According to AM05, InB<sub>3</sub>P<sub>2</sub>Sb<sub>2</sub> (No. 115) has an atomic volume of 17.8 Å³/atom.
At the LDA level, Ni<sub>4</sub>ZnAl<sub>3</sub> (No. 123) shows an atomic volume of 11.3 Å³/atom.
According to GGA-PBEsol, CuAg<sub>2</sub>Ni<sub>3</sub>O<sub>6</sub> (No. 12) has an atomic volume of 10.1 Å³/atom.
According to r²SCAN, Mg<sub>3</sub>ZnTi<sub>2</sub>O<sub>8</sub> (No. 166) has an atomic volume of 10.6 Å³/atom.
According to GGA-PBEsol, SrLaPd2P2 (P-3m1) has an atomic volume of 20.9 Å³/atom.
At the r²SCAN level, V<sub>3</sub>Mo<sub>5</sub> (No. 123) (P = 4 GPa) shows an atomic volume of 14.4 Å³/atom.
According to rVV10, Cs<sub>3</sub>K<sub>2</sub>AuSb<sub>2</sub> (No. 166) has an atomic volume of 41.5 Å³/atom.
According to GGA-PBEsol, MnAu<sub>5</sub> (No. 65) has an atomic volume of 16.6 Å³/atom.